Computed values

hydroxylated β-Ga2O3(010), with 5.8 terminal OH and 5.8 bridging OH per nm², surface Ga atom (bonded to 5 O, and to Cl of the adsorbate; 1.8 Å below the adsorbate-free surface's top heavy atom) beside the adsorbed product of the step O-H* + AlCl3 → O-AlCl2* + HCl, coverage 0.73 per nm² | r2SCAN on r2SCAN+rVV10 geometries (remark: the product may have lower forms) | Bader charge of Ga (ground state): 1.96 e | Bader charge of Ga (with the core hole, counting its charge): 2.34 e
wurtzite GaN in P63mc, Ca on Ga's site next to Sc on Ga's site, charge -1 | r²SCAN | Bader charge of Ga (one atom 3.9 Å from the defect's centre): 1.60 e | Bader charge of Ga (mean over 2 atoms 4.2 Å from the defect's centre): 1.61 e | Bader charge of N (one atom 4.5 Å from the defect's centre): -1.63 e | Bader charge of Ga (mean over 2 atoms 4.6 Å from the defect's centre): 1.60 e